Simulation summary

1. melt-quenched amorphous InGaZnO4 (quench rate 3 K/ps), O atom (bonded to 1 Ga and 2 Zn; 3.39 Å from the defect) at an O vacancy holding two H (charge 0; as two H on metals; the missing O was bonded to 3 Ga; nearest metals Ga at 1.6 Å, Ga at 2.1 Å, Ga at 2.8 Å, Ga at 2.9 Å and Zn at 3.3 Å): LAK on r2SCAN geometries (remark: such values missed their lab check; a learned potential made the glass; includes a lasting rearrangement of the glass) ¹⁷O C_Q -4.15 MHz